Computed values

r2SCAN ΔSCF gives an O atom (of a hydroxyl; neighbours Zn at 1.96 Å (which has 4 O), Zn at 1.96 Å (5 O); H at 0.974 Å; 0.97 Å from the defect) at interstitial H (charge -1; as a hydroxyl; nearest metals Zn at 2.4 Å, Zn at 2.4 Å, Zn at 2.6 Å, Zn at 2.7 Å and In at 2.7 Å) in amorphous In-Ga-Zn oxide (In:Ga:Zn = 1:3:6) (remark: a learned potential made the glass; it may ionize in a larger cell; metals trap two of the electrons, and in HSE06 such forms are almost never as stable as charge +1; without the cell's charged background, about 0.2 eV higher per unit of positive charge) an E_B(O 1s) − ⟨E_B(O 1s, defect-free film)⟩ of 0.77 eV. scalar-relativistic r2SCAN gives a neutral O atom interacting with a neutral Sb atom in vacuum (lowest state found, V(r)/(Z_1Z_2e²/4πε_0r)) (remark: not checked against measurements) an interatomic screening function at 1.1 Å separation of 0.00744, an interatomic screening function at 1.2 Å separation of 0.00439, an interatomic screening function at 1.3 Å separation of 0.00224, an interatomic screening function at 1.4 Å separation of 0.000774, an interatomic screening function at 1.5 Å separation of -0.000187 and an interatomic screening function at 1.6 Å separation of -0.000786. r2SCAN predicts that interstitial F in Ru2Al3 [I4/mmm] (under 1 bar of F2, if no compound forms) (remark: not checked against measurements) has a base-10 logarithm of the solid solubility of fluorine at 800 °C in atoms per matrix atom of -2.2. HSE06 predicts that Zn on Si's site in diamond cubic Si [Fd-3m] (net spin 1 μB at charge -1 and 0 μB at charge -2) (remark: the carrier changes its orbital on the way; this level is far from its measurements; such barriers missed their lab check, and real ones can be far lower) has a classical e⁻ capture barrier (CCD curve crossing, q_initial = -1) of 0.14 eV, a Marcus barrier height for electron trapping at the defect with charge -1 of 0.21 eV and a hole capture barrier from Marcus theory (initial charge state -2) of 0.43 eV. r2SCAN-D4/SMD//B3LYP-D4 with no outer waters gives the aqueous conversion of [VO(H2O2)(O2)(H2O)3]⁺ (distorted pentagonal bipyramidal, singlet, ligand bound by 2 O and 1 OH, protonated at O and coordinated O) to [VO(H2O2)(O2)(H2O)2]⁺ (pentagonal pyramidal, singlet, ligand bound by 2 O and 1 OH, protonated at O and coordinated O) (balanced by liquid water; ligand, in any protonation state: peroxide) (remark: not checked against measurements) a standard Gibbs energy difference (products − reactants) at 25 °C of 11.4 kJ mol⁻¹. B3LYP-D4/C-PCM with 12 explicit outer waters gives aqueous [Cu(C3H2O4)(OH)(H2O)2]⁻ (square pyramidal, doublet, ligand bound by 2 carboxyl O; ligand, in any protonation state: malonate) a mean copper–carboxyl oxygen bond length of 1.983 Å, a mean Cu–O(hydroxo) distance of 1.924 Å, a mean Cu–O(water) bond distance of 2.187 Å, a n_HB donated to outer-shell waters of 5 and a number of hydrogen bonds donated to the solute by outer-shell water molecules of 8. r2SCAN + T-matrix and Boltzmann transport predicts that rhodium replacing gallium (Rh_Ga) in hexagonal gallium nitride (defect charge +2, conc. 1E20 cm-3, w/o free-carrier scattering, directional avg.) (remark: this method missed its lab check on dopants that give free carriers; the defect's scattering is probably a little low) has a 300 K lattice thermal conductivity with phonon MFPs boundary-limited to 20 nm of 15.9 W/(m K), a 300 K lattice thermal conductivity with phonon MFPs boundary-limited to 100 nm of 34.1 W/(m K) and a 300 K lattice thermal conductivity with phonon MFPs boundary-limited to 1000 nm of 67.9 W/(m K). transition-state theory on rev-vdW-DF2//r2SCAN+rVV10 gives the reaction RuCpEt(CO)2 → Ru(C5H5)(CO)2* + Et* (RuCpEt(CO)2 = dicarbonyl(cyclopentadienyl)(ethyl)ruthenium) on Mo (110), bare (10 Pa gas pressure, 1.12 nm² cell) (remark: this method missed its lab check on sticking probabilities; with estimated vibrations) a common logarithm of the forward reaction rate coefficient (per second, from the adsorbed state) at 250 °C of 8.4. scalar-relativistic r2SCAN gives an isolated pair of neutral Cr and Cs atoms (lowest electronic state found) an E_HOMO at R = 1.3 Å of -3.16 eV, an E_HOMO at R = 1.4 Å of -2.92 eV, an E_HOMO at R = 1.5 Å of -2.62 eV, an E_HOMO at R = 1.6 Å of -2.43 eV, an E_HOMO at R = 1.8 Å of -2.78 eV and an E_HOMO at R = 2 Å of -3.11 eV. LAK on r2SCAN geometries gives an O atom (bonded to 4 In; 2.65 Å from the defect) at an O vacancy holding two H (charge 0; as two H on metals; the missing O was bonded to 4 In; nearest metals In at 2.1 Å, In at 2.2 Å, In at 2.3 Å, In at 2.3 Å and In at 3.4 Å) in amorphous In-Ga-Zn oxide (In:Ga:Zn = 10:1:1) (remark: such values missed their lab check; a learned potential made the glass) a ¹⁷O quadrupolar coupling constant C_Q of -1.48 MHz. RPBE ΔSCF on r2SCAN+rVV10 geometries predicts that a Si atom (bonded to 3 H and N; Si-N 1.74 Å; one of 2 alike) of intact adsorbed trisilylamine on Ru(0001)-(2×2) with 0.25 ML of O in hcp sites (adsorbed at a surface density of 0.99 × 10¹⁴ per cm²) (remark: not checked against measurements; at best metastable, as a reacted form is lower) has a Si 2p3/2 CLS (reference: Si bonded to 3 H and N in SiH3(NSi2H6) gas, WF of the adsorbate-free surface added) of -0.98 eV. ωB97M-V//ωB97X-D3(BJ) gives removal of one neutral chlorine atom from gaseous SnH3Cl⁻ to leave SnH3⁻ (remark: not checked against measurements) a 0 K dissociation energy of 2.65 eV. DD-r2SCAN predicts that nitrogen replacing oxygen (N_O) in zirconium silicate [I41/amd, tetragonal] (most favourable atomic arrangement for each defect charge) (remark: not checked against measurements) has a defect relaxation volume in charge state -1 at E_F = E_VBM of 3.3 Å3, a defect relaxation volume in charge state -1 at E_F = E_CBM of -1.0 Å3, a formation energy shift per percent of tensile biaxial (001) strain, q = -1, at E_F = E_V of -45 meV/%, a minimum ∂E_form/∂ε over orientations, uniaxial tension along [100] with lateral relaxation, charge state -1, Fermi level at E_v of -22 meV/% and a formation energy change per unit tensile strain under [100] uniaxial stress, highest value over orientations, q = -1, E_F at the valence band maximum of -20 meV/%. HISS + transition-state theory with r2SCAN prefactors predicts that an O vacancy in amorphous In-Ga oxide (In:Ga = 1:1) (180-atom sample no. 6) (remark: a learned potential made the glass; not checked against measurements) has a log₁₀(D / cm² s⁻¹) at 100 °C for E_F = E_CBM, including trapping at q = 0 of -23.4, a log₁₀(D / cm² s⁻¹) at 200 °C for E_F = E_CBM, including trapping at q = 0 of -18.7, a log₁₀(D / cm² s⁻¹) at 300 °C for E_F = E_CBM, including trapping at q = 0 of -15.6 and a log₁₀(D / cm² s⁻¹) at 400 °C for E_F = E_CBM, including trapping at q = 0 of -13.4. r2SCAN+rVV10 gives one HCl molecule in a-C:H with a hydrogen content of 36 at.% (simulation cell C96H54) (at one cell's bottleneck, in a ring of 27 C atoms, centred 1.48 Å from the nearest atom of the undisturbed glass, closest contact H to C 1.45 Å, at the transition state) (remark: the glass is a bond-switching model; for the intact gas, which may also react with the glass) an atoms-in-molecules (AIM) net molecular charge of -0.13 e, a bond length of the molecule of 1.348 Å, a displacement of the most displaced atom of the amorphous host of 0.89 Å and a host strain energy of 1.13 eV. r2SCAN predicts that In3 Pd2 [P-3m1, trigonal] (remark: not checked against measurements) has an open Fermi surface sheets as a percentage of total Fermi surface area of 72 %, a relative Fermi surface area of closed hole-like pockets of 15 % and a relative Fermi surface area of closed electron-like pockets of 13 %. r2SCAN-D4//ωB97X-D3(BJ) predicts that ion-pair production in the gas phase (e + MoCl5(NH2) → MoCl4(NH2)⁺ + Cl⁻ + e) (remark: not checked against measurements) has a thermochemical reaction threshold ΔE(0 K) of 6.54 eV. PBEsol on rescaled r2SCAN geometries gives the Al_Rh-C_i pair in rhodium [Fm-3m, cubic] (separated by 3.36 Å, 3 host atoms adjacent to both, 6 Rh around C, 108-site supercell) (remark: not checked against measurements) a binding energy (positive for attraction) of 0.123 eV. rev-vdW-DF2 gives dissociation of cyclic CH(SiCl)CHCHCHCH* into (Cp)* + SiCl* on Si-terminated CoSi2(111) a breaking Si-C bond distance at the TS of 3.02 Å, an abs(ν_imag) at the TS, rigid slab of 93 cm^-1, a net charge on the adsorbate at the saddle point (Bader partitioning) of -0.60 e and a zero-point vibrational energy correction to the forward reaction barrier of -0.03 eV. HSE06 predicts that Sb on Mo's site in 3R-MoS2 [R3m] (remark: this method missed its lab check) has a highest stable charge state of 0.00 e and a lowest stable net charge of -1 e. transition-state theory on rev-vdW-DF2//r2SCAN+rVV10 predicts that the reaction O-H* + HfI4 → O-HfI3* + HI at a full inhibitor layer of trimethoxy(propyl)silane (bound by Si(nPr)(OMe)3 + H* → SiC5H13O2* + CH4O; 2.5 per nm²), less one molecule per cell, on amorphous HfO2 with 6.7 OH per 100 Å² of surface (10 Pa gas pressure, 1.19 nm² cell) (remark: not checked against measurements; from a constrained structure, not a true saddle; one patch of a glass that a learned potential made; the constraint may raise the top; the true top may be higher; with estimated vibrations) has a lg(r_net / s⁻¹) per site, competing pathways excluded, T = 150 °C of -0.1, a lg(r_net / s⁻¹) per site, competing pathways excluded, T = 250 °C of -0.4 and a lg(r_net / s⁻¹) per site, competing pathways excluded, T = 350 °C of -0.7. transition-state theory on optB88-vdW//r2SCAN+rVV10 gives the reaction NMe3 → C3H8N* + H* (by C-H scission; NMe3 = trimethylamine) on W (110), bare (10 Pa gas pressure, 1.13 nm² cell) (remark: r2SCAN+rVV10 missed its lab check on sticking probabilities) a lg(r_net / s⁻¹) per site, competing pathways excluded, T = 150 °C of 4.5, a lg(r_net / s⁻¹) per site, competing pathways excluded, T = 250 °C of 4.5, a lg(r_net / s⁻¹) per site, competing pathways excluded, T = 350 °C of 4.4 and a lg(r_net / s⁻¹) per site, competing pathways excluded, T = 450 °C of 4.1. r2SCAN gives substitutional N on the O site in amorphous In-Ga-O (In:Ga = 1:5) (at an O position whose bonds to Ga were 1.89, 1.93, 2.06 and 2.28 Å long before the defect was created) (remark: a learned potential made the glass; not checked against measurements, and a related check on crystals missed; one site in one model; includes a lasting rearrangement of the glass) a charge-state transition level (-/+) referenced to the VBM of 0.78 eV. ωB97X-D3(BJ) gives gaseous Cu(acac) (name: (acetylacetonato)copper) a zero-point vibrational energy of 3.079 eV. rev-vdW-DF2 predicts that Re on Mo's site in free-standing monolayer 2H-MoTe2 (remark: a lower bound, as the guest's own compounds aren't counted; not checked against measurements) has a formation energy of the neutral defect (Mo-rich, Re from hcp Re) of 1.50 eV and a formation energy of the neutral defect (Te-rich, Re from hcp Re) of 0.97 eV. r2SCAN+rVV10//rev-vdW-DF2 predicts that SiBr adsorbed on Si-terminated C54-TiSi2(111) precovered with 17.6 Si per nm² (1.36 nm² cell) (remark: the same calculation in rev-vdW-DF2 missed its lab check on clean surfaces; the surface itself rearranges; the layer rearranges into a lower form than its reference; the layer has a lower arrangement that the search missed; the search may have missed a lower arrangement of the layer) has a ΔE_f (vs. SiH4(g), HBr(g), H2(g)) of -1.70 eV and a change in adsorption energy relative to the clean surface (positive = weaker binding) of -0.72 eV. r2SCAN gives strontium replacing barium (Sr_Ba) in rhombohedral barium titanate [R3m, rhombohedral] a Q_Bader(Sr), q = 0 of 1.64 e. scalar-relativistic LDA predicts that an isolated pair of neutral He and Na atoms (lowest electronic state found, head-on collision, by centre-of-mass energy) (remark: not checked against measurements) has a minimum interatomic separation R_min in a collision at 1 eV of 1.541 Å, a minimum interatomic separation R_min in a collision at 3 eV of 1.271 Å, a minimum interatomic separation R_min in a collision at 10 eV of 0.997 Å, a minimum interatomic separation R_min in a collision at 30 eV of 0.746 Å, a minimum interatomic separation R_min in a collision at 100 eV of 0.4507 Å and a minimum interatomic separation R_min in a collision at 300 eV of 0.2721 Å. PBE0-D3(BJ) on r2SCAN+rVV10 geometries gives one Ar atom in Al3O3N glass (deepest energy well in a single cell, centered 2.48 Å from the closest atom of the undisturbed matrix, with a closest contact of 2.71 Å between Ar and O) (remark: not checked against measurements; a learned potential made the glass) a ΔE_sol (free gas → dissolved state, negative if exothermic) of 0.97 eV. scalar-relativistic r2SCAN gives an isolated pair of neutral Li and Sb atoms (lowest electronic state found, spin-unrestricted) a ⟨S**2⟩ at r = 0.8 Å of 0.00, a ⟨S**2⟩ at r = 0.9 Å of 0.00, a ⟨S**2⟩ at r = 1 Å of 0.00, a ⟨S**2⟩ at r = 1.1 Å of 0.00, a ⟨S**2⟩ at r = 1.2 Å of 0.00 and a ⟨S**2⟩ at r = 1.3 Å of 0.00. transition-state theory with Eckart tunneling on PBE0-D3(BJ)//ωB97X-D3(BJ) gives the reaction SiH(CH3)3(g) + Si2H6(g) → CH3SiH(CH3)SiH3(g) + SiH3CH3(g) (remark: not checked against measurements) a log₁₀ of the second-order rate constant (cm³ molecule⁻¹ s⁻¹) in the infinite-pressure limit at 100 °C of -60.8, a log₁₀ of the second-order rate constant (cm³ molecule⁻¹ s⁻¹) in the infinite-pressure limit at 200 °C of -51.1, a log₁₀ of the second-order rate constant (cm³ molecule⁻¹ s⁻¹) in the infinite-pressure limit at 300 °C of -44.8 and a log₁₀ of the second-order rate constant (cm³ molecule⁻¹ s⁻¹) in the infinite-pressure limit at 400 °C of -40.3. optB88-vdW//rev-vdW-DF2 gives α-pentatantalum trisilicide (remark: not checked against measurements) a ΔG_f(200 °C), harmonic approximation of -0.491 eV atom⁻¹, a ΔG_f(300 °C), harmonic approximation of -0.486 eV atom⁻¹ and a ΔG_f(400 °C), harmonic approximation of -0.481 eV atom⁻¹.